* In2Al2N3P [Cm], +0.5% uniaxial strain along [001]: HSE06 hybrid DFT calculated electronic band gap 0.5 eV